DFT results

Crystal, System, Theory, Remark, Result
Ru(0001) surface with a 1/4 ML p(2×2) oxygen adlayer in hcp hollow sites, "C atom (in C2H5; bonded to 3 H and C) of the adsorbed product of the step ZnEt2 → ZnEt* + Et*, adsorbate coverage of 0.99 per nm²", PBEsol ΔSCF on r2SCAN+rVV10 geometries, not checked against measurements; the product may have lower forms, "C 1s binding energy shift relative to C bonded to 3 H and C in gas-phase diethylzinc, after adding the work function of the adsorbate-free surface -0.79 eV"
"Cl/Si(100)-(2×1) (1 ML, one Cl per dimer atom)", "C atom (in CH3; bonded to 3 H, and to Si of the surface) of reacted GaMe3 (split into C2H6ClGa (with Cl from the slab, with no bond to the surface) and CH3 (on Si)), adsorbate coverage of 0.85 per nm²", HSE06 ΔSCF on r2SCAN+rVV10 geometries, not checked against measurements; other products may be lower, C 1s CLS (ref.: C bonded to 3 H and Ga in GaMe3 gas) -0.21 eV